monoclinic hafnium oxide, Ir_Hf defect, total magnetization (μB): 1 for q = -4, 0 for q = -5, metastable minimum for q = -4
functional: r²SCAN
remark: it has rearranged away from the named sites; one charge is never the lowest (negative U); such barriers missed their lab check, and real ones can be far lower
classical electron trapping barrier from configuration-coordinate potential energy curves, defect charge -4 before capture: 0.01 eV
Marcus barrier for electron capture in charge state -4: 0.01 eV